Simulation summary

1. amorphous HfO2 with 6.7 OH/nm², reaction O-H* + InCp → O-In* + CpH (InCp = (cyclopentadienyl)indium), surface cell area 1.19 nm²: r2SCAN+rVV10 (remark: one patch of a glass that a learned potential made) newly formed In-O bond length in the product 2.24 Å